First-principles data

Formula  Space group  System  Functional  Remark  Result
HfSiO4  I41/amd  (Si_Hf–Si_Hf) defect complex, q = -1, S = 1/2, approximately C1 symmetry  DD-PBE0 on HSE06 geometries  this charge is never the stable one  total spin population on the Hf atoms 0.00 electrons; total spin population on the O atoms 0.37 electrons; total spin population on the Si atoms 0.63 electrons
(Zn, Hf) co-doped layered hexagonal Al0.75Sc0.25N with 8.33% Zn and 8.33% Hf on the cation sites, layers held flat  -  fully relaxed Al28Sc12Hf4Zn4N48 supercell, one special quasi-random structure  r²SCAN+rVV10  -  mean net Bader charge of Al 2.51 e; mean net Bader charge of Hf 2.36 e; mean net Bader charge of Sc 1.89 e; mean net Bader charge of Zn 1.12 e; mean net Bader charge of N -2.22 e
hydroxylated m-ZrO2(-111) with 4.5 bridging OH per nm²  -  reaction O-H* + MgCp2 → O-Mg(C5H5)* + CpH (first ligand exchange), cell area 1.33 nm²  r²SCAN+rVV10  not checked against measurements  reaction energy with reactants and products at infinite separation -0.56 eV; energy of the separated products relative to the separated reactants for the best site identified -1.32 eV; reaction energy ΔE from non-interacting reactants to adsorbed products, desorption not included -1.40 eV; desorption energy of the gaseous byproduct 0.84 eV
otherwise H-terminated Si(110)  -  reaction F* + H* → HF(g) (recombinative desorption) at two top atoms that face each other across a trough (Ge-F and Ge-H), 1.25 nm² supercell  r²SCAN+rVV10  -  transition-state interatomic distance of the F–H bond made in the reaction 0.95 Å; TS bond length of the Ge–H bond that is cleaved 2.35 Å; TS bond length of the Ge–F bond that is cleaved 2.94 Å; lower bound on the magnitude of the imaginary frequency at the transition state 98 cm^-1
amorphous HfO2 with a surface OH density of 6.7 nm⁻²  -  band of the Hf-Cl stretch of Cl bonded to Hf (mixed with the antisymmetric Hf-O stretch of OH bonded to two Hf; the higher in wavenumber of 2 such; one mode per cell) at the reacting site after the step O-HfCl3* + H2O → O-HfCl2(OH)* + HCl (earlier: HfCl4 binds at O-H and loses Cl as HCl), 1.2 nm² surface cell  rev-vdW-DF2  not checked against measurements; one small patch, and a learned potential made the glass; the product may have lower forms; less sure, as it couples to atoms that were held  out-of-plane IR intensity per cell 27 km/mol
oxygen vacancy (V_O) in the vicinity of the SiO2/Si(110) interface  -  depth 0.7 Å in a-SiO2 from interface 1, site with 2 Si bonds, Fermi level at the Si valence-band maximum, referenced to O2 molecules  HSE06  one site in one model; not checked against measurements  E^f (q = 0) 4.95 eV
cubic Y2O3  -  (Zr_Y–Ca_Y) defect complex, lowest-energy structure taken separately for each charge  HSE06  not checked against measurements  ΔE^f (q = 0, hydrostatic, ΔV/V0 = -1.5%) -74 meV; ΔE^f (q = 0, hydrostatic, ΔV/V0 = +1.5%) 69 meV; formation energy shift for q = 0 under -2% in-plane biaxial strain on (001), energetically preferred orientation -122 meV; formation energy shift for q = 0 under +2% in-plane biaxial strain on (001), energetically preferred orientation 76 meV; strain-induced shift in formation energy for the lowest-energy defect orientation, uniaxial stress along [110], -1% strain, q = 0 -37 meV; strain-induced shift in formation energy for the lowest-energy defect orientation, uniaxial stress along [110], +1% strain, q = 0 2 meV
zircon-type ZrSiO4  -  (Y_Zr–La_Zr) defect complex, lowest-energy structure taken separately for each charge  HSE06  the supercell may bias an open shell's anisotropy; not checked against measurements  defect level E(0/-1) − Ev, hydrostatic strain with ΔV/V₀ = -1.5% 0.451 eV; defect level E(0/-1) − Ev, hydrostatic strain with ΔV/V₀ = +1.5% 0.488 eV; Fermi level above EV at which the stable charge state changes between 0 and -1, with -2% biaxial strain in the (001) plane 0.529 eV; defect level E(0/-1) − Ev in the most stable orientation, uniaxially stressed along [100] to -1% strain 0.460 eV; defect level E(0/-1) − Ev in the most stable orientation, uniaxially stressed along [100] to +1% strain 0.454 eV
OsAl  Pm-3m  He trapped at a vacancy of Os, He next to 8 Al and 6 Os  r²SCAN  -  minimum He-Al distance 2.62 Å; minimum He-Os distance 3.04 Å; He–vacancy distance (vacancy on the nearest ideal Os site) 0.00 Å
fluorinated bixbyite-type In2O3(111) with a bridging F density of 3.4 nm⁻²  -  recoil ejection of F from the surface, one trajectory with 6.236 eV imparted along the outward normal to F lying 0.32 Å below the uppermost atom and held to the surface by 3 F-In bonds, 1.78 nm² surface cell at 0 K  r²SCAN molecular dynamics  -  PE gain (t = 6.89 fs) 0.69 eV; PE gain (t = 14.51 fs) 2.04 eV; PE gain (t = 21.87 fs) 3.11 eV; PE gain (t = 32.48 fs) 4.09 eV; PE gain (t = 45.39 fs) 4.65 eV; PE gain (t = 57.8 fs) 4.87 eV
fluorinated MgO(111), with 13.1 F per nm²  -  reaction Mg* + 2 F* + Al(CH3)3(g) → Mg vacancy + MgF(CH3)(g) + AlF(CH3)2(g) at a top Mg atom (originally bonded to 3 O and 3 F), 1.22 nm² cell  RPBE//r²SCAN+rVV10  r2SCAN+rVV10 missed its lab check on which materials etch  overall ΔE per removed atom 4.96 eV
bare tetragonal SrTiO3(001), SrO-ended  -  ordered monolayer of the phosphonic acid C6H7O3P (R-PO(OH)2 → RPO3H* + H*, R = phenyl, H* on a surface anion)  optB88-vdW on rev-vdW-DF2 geometries  not checked against measurements; a small difference, which magnifies errors; at one density or more, protons moved, so the layer isn't quite the equation's product; at one density or more, includes a rearrangement of the surface  incremental reaction energy per added molecule (2.20 → 3.30 nm⁻², negative if exothermic) -2.4 eV